At the r2SCAN+rVV10 level, a 5-atom Au cluster on β-Si3N4(10-10) with 4.5 NH2 and 4.5 NH per nm² (lowest flat-lying form) shows a shortest Au-Au distance within the cluster of 2.53 Å, a shortest distance to a surface N atom of 2.16 Å, a net Bader charge on the cluster of -0.49 e, a net Hirshfeld spin moment on the cluster of 0.9 μB and an adhesion energy against the free cluster frozen in this shape (positive if bound) of 5.01 eV.